First-principles data

At the DFT-r2SCAN level, the (10-11) face of neodymium oxysulfide (space group P-3m1) (d_slab = 6.0 Å) (remark: doubtful: the cell isn't fully relaxed) shows an ionization potential of 2.45 eV.
According to DFT-r2SCAN, PdPtNi2Ge2 (space group P2_1/m) has a lattice constant a of 6.186 Å, a lattice constant b of 3.635 Å, a lattice constant c of 7.228 Å, a density of 11.53 g/cm³, a mean distance to the nearest neighbour of 2.388 Å and a β of the conventional cell of 90.03 °.
At the DFT-HSE06 level, a Cu dopant on a Pt site (Cu_Pt) in Ta3Pt (space group Pm-3n) (substitution level 1/8) shows a substitution energy of 2.36 eV.
At the SevenNet-0 (machine-learned potential) level, Cd4Hf3SnO12 (space group P-1) shows a volume of 12.7 Å³/atom.